Simulation summary

Formula	Space group	Case	Functional	Remark	Conduction-band effective mass [m₀]
Pb$_{2}$Cl$_{5}$F	I4mm, tetragonal	-	r2SCAN	-	0.39
ordered BeGeP$_{0.5}$Sb$_{1.5}$	C2, monoclinic	-	r2SCAN	doubtful: the gap is so narrow that the bands may be inverted	0.28
BrCl	Cmcm	-	mTASK	-	2.24
ordered WS$_{1.5}$Se$_{0.5}$	Cm, monoclinic	2D slab, 2 monolayers	r²SCAN+rVV10	-	0.41
Cd2TaNbO7	Cm	-	PBEsol	-	0.72
Sr$_{3}$In$_{3}$SnGe$_{2}$H$_{3}$	R3, rhombohedral	-	r2SCAN	-	0.26
BaSr2Te2S	C2/c	-	r²SCAN+D3(BJ)+SOC	doubtful	0.40
ZnSiO$_{3}$	Ibam, orthorhombic	-	PBEsol	doubtful: the cells may differ in a second way, such as a distortion that only some of them made, so their differences needn't come from the stated change	0.46
K3TiCl6	R-3	-	r2SCAN	doubtful	5.83
MgTlO$_{6}$I	P312, trigonal	-	r2SCAN	-	0.23
Hf2ZrS5Te	P1	-	rev-vdW-DF2	doubtful	0.54
FrAgSnCl$_{6}$	P312, trigonal	-	r²SCAN+SOC	-	1.06
CdSbP	C2, monoclinic	-	r2SCAN	-	0.23
ordered Si$_{0.25}$Ge$_{0.75}$C	Cm, monoclinic	-	PBEsol	-	0.52
Nb$_{2}$SbO$_{7}$F	Cmmm, orthorhombic	-	SCAN+rVV10	-	0.35
Cd2Zn6SeS5Te2	Cm	-	PBEsol	-	0.12
HfCrRuAl	F-43m, cubic	-	mBEEF	doubtful	0.47
2H-WTe$_{2}$	-	2D slab, 4 monolayers	rev-vdW-DF2	-	0.44
LaFI2	P63/mmc	-	rVV10	-	1.24
Hf$_{2}$SnS$_{4}$Se$_{2}$	Cm, monoclinic	2D slab, 2 monolayers	LDA	-	0.48
ordered Mg$_{0.25}$Hg$_{0.25}$Zn$_{0.5}$Te	I-42m, tetragonal	-	PBEsol	-	0.08
SrCaCdP$_{2}$	Cmc2$_{1}$, orthorhombic	-	r2SCAN	-	0.38
Sb$_{2}$STe$_{2}$	R-3m, rhombohedral	-	r²SCAN+D3(BJ)	doubtful: the gap is so narrow that the bands may be inverted	0.09
Y$_{2}$VAsO$_{8}$	I-4m2, tetragonal	-	r2SCAN	-	2.19